Calculated properties

According to r²SCAN, hydrogen interstitial (H_i) in low-density amorphous InGaZnO4, density 5.53 g/cc (site average) (remark: a learned potential made the glass; not checked against measurements; in r2SCAN it would probably ionise first at some sites) has a lowest single-jump barrier, M–H → M′–H, charge -1 of 0.89 eV.